KCe(SO4)2·H2O (P2_1/c) by r²SCAN+U → NN H–O separation 0.98 Å, NN S–O separation 1.47 Å, NN Ce–O separation 2.44 Å, NN K–O separation 2.79 Å
TlCdZrF7 (Cmcm) by r²SCAN shifted to the HSE06 gap → long-wavelength limit of the optical refractive index n_∞ 1.62, clamped-ion dielectric permittivity ε(∞) 2.64, index of refraction n for 589 nm light 1.64, birefringence Δn at long wavelengths 0.011, birefringence Δn at 589 nm 0.013, V_d 49
Ca3BiRu4O14 (R-3m) by r2SCAN → modulus of the bismuth nuclear quadrupole coupling e²Qq/h 473 MHz, max. NQR freq. (Bi) 78.9 MHz
La6Zn2In (Immm) by r2SCAN → In 5s electron count per atom (filled states) 1.2, occupied In 5s band centre relative to E_F -5.34 eV, In 5p electron count per atom (filled states) 2.2, occupied In 5p band centre relative to E_F -1.33 eV
CaNi(AsO4)(OH) (P212121) by r²SCAN+U → electron band mass 0.50 m_e
Hf6AlP2 (P-62m) by r2SCAN → density of electronic states at ε_F 0.23 per eV per atom
C15H16N4O (P-1) by r²SCAN+rVV10 shifted to the HSE06 gap → long-wavelength limit of the optical refractive index n_∞ 1.79, clamped-ion dielectric permittivity ε(∞) 3.20, index of refraction n for 589 nm light 1.85, birefringence Δn at long wavelengths 0.416, birefringence Δn at 589 nm 0.486, V_d 18
Gd3WO6(BO3) (P6_3) by r2SCAN → C11 222 GPa, C12 93.5 GPa, C13 86.7 GPa, C33 230 GPa, C44 56.9 GPa
Sc2ZrAs2 (P4/mbm) by r2SCAN → CIELAB lightness L* 72, redness (a*) 0.00, CIE b* 4, chroma C* 4
TiPdZn (I4mm) by r2SCAN → unscreened Drude plasma energy 2.66 eV, unscreened plasma energy (minimum over polarisation directions) 1.93 eV, lowest plasmon frequency 12.65 eV, fraction of incident sunlight absorbed by an opaque specimen 48 %, VLT (10 nm film) 28 %, width of the hyperbolic region 0.01 eV
Fe9ZnGe2 (I4/mmm) by r2SCAN → CIELAB lightness L* 78, redness (a*) 2, CIE b* 2, chroma C* 3
Ti3MoAl (Cmcm) by r2SCAN → average QTAIM charge of Ti 0.76 e, average QTAIM charge of Mo -1.57 e, average QTAIM charge of Al -0.72 e